Calculated properties

Task: estimate the HSE06 result for Hf-site Sr in m-hafnium(IV) oxide (remark: this charge state isn't settled).
Answer: closest strontium–oxygen distance, charge state +2 2.30 angstrom, off-center distance of the Sr dopant, charge state +2 0.77 angstrom, closest strontium–oxygen distance, charge state 0 2.26 angstrom, off-center distance of the Sr dopant, charge state 0 0.18 angstrom, closest strontium–oxygen distance, charge state -2 2.26 angstrom and off-center distance of the Sr dopant, charge state -2 0.09 angstrom

Q: What does HSE06 give for Zr-site Sr in m-zirconium(IV) oxide (remark: this charge state isn't settled)?
A: The closest strontium–oxygen distance, charge state +2 is 2.31 angstrom, the off-center distance of the Sr dopant, charge state +2 is 0.75 angstrom, the closest strontium–oxygen distance, charge state +1 is 2.30 angstrom, the off-center distance of the Sr dopant, charge state +1 is 0.25 angstrom, the closest strontium–oxygen distance, charge state 0 is 2.29 angstrom and the off-center distance of the Sr dopant, charge state 0 is 0.18 angstrom.

Task: estimate the HSE06 result for Si-site Sr in alpha-quartz silicon(IV) oxide (remark: this charge state isn't settled).
Answer: closest strontium–oxygen distance, charge state 0 2.27 angstrom, off-center distance of the Sr dopant, charge state 0 1.54 angstrom, closest strontium–oxygen distance, charge state -2 2.24 angstrom and off-center distance of the Sr dopant, charge state -2 0.33 angstrom

Q: What does r2SCAN give for La-site Sr in A-lanthanum sesquioxide?
A: The closest strontium–oxygen distance, charge state +1 is 2.36 angstrom, the off-center distance of the Sr dopant, charge state +1 is 0.29 angstrom, the closest strontium–oxygen distance, charge state -1 is 2.43 angstrom and the off-center distance of the Sr dopant, charge state -1 is 0.01 angstrom.

Task: estimate the r2SCAN result for Ba-site Sr in rhombohedral barium metatitanate (remark: this charge state isn't settled).
Answer: closest strontium–oxygen distance, charge state +2 2.51 angstrom and off-center distance of the Sr dopant, charge state +2 0.16 angstrom